First-principles data

With HSE06, we obtain for the (010) surface of Ag5Cu4 (Fmm2) (17.6 Å film) (remark: doubtful: it includes the strain energy of another functional's geometry) a γ_surf of 0.90 J m⁻². With optPBE-vdW, we obtain for intermetallic LaIrSn3(100) surface (No. 107) (7.1 Å thick film) (remark: doubtful: it includes the strain energy of another functional's geometry) a γ_surf of 0.80 J m⁻². Calculations on intermetallic W5Al (No. 12) with SevenNet-0 (machine-learned potential) yield a Debye temperature from elastic wave velocities of 206.2 K. Calculations on the neutral Sc_{Mn} defect in ScMnAlS4 (scandium manganese aluminum sulfide) (No. 74) (periodic cell with 28 atoms) with AM05 (remark: doubtful: the moment doesn't fit the electron count, so bands are partly filled on this k-mesh) yield a net μ_spin per cell of 4.801 Bohr magnetons and a largest local spin magnetic moment μ_spin of 4.198 Bohr magnetons.